{"compound": "an N dangling bond (backed by three Ga) near the interface of SiO2 on the polar faces of GaN", "system": "1.1 Å into the GaN from interface 2, the N face, (000-1), of GaN against SiO2", "method": "HISS", "remark": "one site in one model; the same calculation in HSE06 failed its lab check on Si and SiC", "trap energy E_T − E_V for the 0/-1 transition, with respect to the GaN valence band [eV]": 2.05}
{"compound": "Ga vacancy near the interface of Al2O3 on GaN(0001)", "system": "3.4 Å into the GaN from interface 1 (Ga-face (0001) GaN against Al2O3), site bonded to 4 N", "method": "DFT-HSE06", "remark": "one site in one model; the defect moves or rebonds away from this site; includes a wider rearrangement of the stack; not converged with the cell's size; this method missed its lab check", "trap energy E_T − E_V for the +4/+3 transition, with respect to the GaN valence band [eV]": 0.38, "E_c − E(+4/+3), GaN [eV]": 2.83, "(+4/+3) charge transition level above the VBM of amorphous Al2O3 [eV]": 0.77, "conduction band minimum of amorphous Al2O3 minus the (+4/+3) charge transition level [eV]": 4.66, "trap energy E_T − E_V for the +3/+2 transition, with respect to the GaN valence band [eV]": 1.36, "E_c − E(+3/+2), GaN [eV]": 1.85}